Simulation summary

r2SCAN predicts that Si guest atoms at the symmetric (112̄3)[11̄00] tilt boundary of hcp Ru (areal solute density 1.21 atoms/nm²) (remark: this method missed its lab check) has a solute segregation energy from its most stable site in bulk Ru to the most favourable segregation site (negative for exothermic segregation) of -1.02 eV.